Computed values

* hafnium tantalum carbide (HfTaC2) in P4/mmm, tetragonal, (110) slab, 11.3 Å thick: r2SCAN+rVV10 (remark: doubtful: it includes the strain energy of another functional's geometry) surface energy 1.99 J/m²
* CaCdS2O8(010) slab in Amm2, orthorhombic, 10.4 Å thick: DFT-PBEsol electron affinity 3.95 eV
* Hf2ZrTi2N5 in I4/mmm: DFT-PBE formation energy -1.72 eV per atom
* Cs2PtC2 in P-3m1, (11-20) surface, 5.8 Å film: DFT-r2SCAN ionization potential 1.03 eV
* Li2CdSnGe2 in R3m, neutral Li vacancy (10-fold site), 24-atom cell, from the pure elements: DFT-PBE (remark: doubtful: it includes the strain energy of another functional's geometry) formation energy 0.95 eV
* type-VIII clathrate Si, neutral vacancy (v_Si) (site 4 of 4), 46-atom cell, chemical potentials of the pure elements: DFT-PBE formation energy 3.25 eV
* rock-salt ZrC in Fm-3m: DFT-PBE formation energy -0.93 eV per atom [lab value: formation enthalpy -44.1 kcal/mol, or -0.956 eV/atom (298 K)]
* MnBi2Te4 in R-3m, sheet, 1 layer: DFT (LDA) ionization potential 4.79 eV
* Ta2AsP in Imm2, (010) surface, 3.4 Å film: DFT-PBEsol ionization potential 4.87 eV
* rutile-type SiO2(110) slab, 15.0 Å thick: DFT-PBE surface energy 1.09 J/m² [lab value: SiO2 (phase not stated): mean surface energy 0.287 J/m²]
* ordered WS0.5Se1.5 in P2/m, monoclinic, free-standing 2D crystal, 1L nanosheet: DFT-PBE (remark: doubtful) electron affinity 3.27 eV
* CrB-type MoB, neutral missing Mo atom (v_Mo), 28-atom host supercell: DFT-PBEsol density of states within about 0.4 eV of the Fermi level 0.409 states/eV per atom
* niobium iridium germanide (NbIrGe) in Pnma, orthorhombic, (001) slab, 11.2 Å thick: DFT-PBE density of states within about 0.2 eV of the Fermi level 0.689 states/eV per atom
* gallium aluminum nitride (GaAl2N3) in P3m1, trigonal, neutral missing N atom (v_N) (next to 1 Al and 3 Ga), 24-atom host supercell: DFT-PBEsol mean outward shift of the defect site's first shell of neighbours -0.068 Å, largest shift of a host atom 0.079 Å
* strontium iron oxide (Sr3Fe2O5) in Immm, orthorhombic, (010) slab, 3.8 Å thick: DFT-HSE06 net magnetic moment 0.80 μB per atom
* 4H-Ag in P63/mmc, (0001) surface, 7.2 Å film: DFT-PBE work function 4.45 eV [lab value: Ag (Fm-3m): work function 4.3 eV (approximate)]
* pyrite PdSe2, Au on the Pd site (Au_Pd), 1/8 substitution: vdW-DF-cx density of states within about 0.4 eV of the Fermi level 0.563 states/eV per atom
* In2SeS in Cm: DFT (LDA) calculated band gap 0.24 eV
* MoS2, sheet, under +1.5% of biaxial strain in its plane: DFT (LDA) ionization potential 6.15 eV
* Li4C2PN3(110) slab in Amm2, orthorhombic, 4.0 Å thick: DFT-PBE electron affinity 1.61 eV
* gallium aluminum antimonide (GaAl2Sb3) in Imm2, orthorhombic, (010) slab, 6.5 Å thick: DFT-r2SCAN surface energy 0.70 J/m²
* PbSnSTe in R3m, (11-20) surface, 6.5 Å film: DFT-PBEsol ionization potential 4.41 eV
* PtCu3 in Pm-3m, neutral Pt vacancy, 32-atom cell, Cu-rich: PET-OMat-S (machine-learned potential) formation energy 1.32 eV
* niobium oxide (Nb2O5), free-standing 2D crystal: DFT-PBEsol electron affinity 6.46 eV